Computed values

Within HSE06 ΔSCF on r2SCAN geometries, the Bi_Ge-P_Ge complex in diamond-cubic Ge (at the measured lattice, charge 0, atom: Bi with 3 Ge at 2.71 Å and 1 P at 3.26 Å, part of the defect) (remark: such values missed their lab check, which had only other elements; one k-point can split like atoms by about 0.3 eV; the frozen core may make Bi's shifts too large) is found to have a Bi 4f XPS chemical shift vs. Bi on the Ge site (q = +1) of -0.74 eV.